Simulation summary

| crystal | symmetry | method | CIE L* | CIE a* | b* | colour coordinate C* (CIELAB) |
|---|---|---|---|---|---|---|
| CaNi2Sn | Pmma | r2SCAN | 78 | 4 | 4 | 6 |
| Zn9LaCa2 | R-3m | r2SCAN | 88 | -1 | 8 | 8 |
| Ti2SiP3 | P-4m2 | r2SCAN | 78 | -3 | 1 | 3 |
| Co3CdN | Pm-3m | r2SCAN | 73 | 6 | 12 | 13 |